Simulation summary

YSc2In2N5 (space group Immm) | DFT (PBEsol) | theoretical band gap 1.15 eV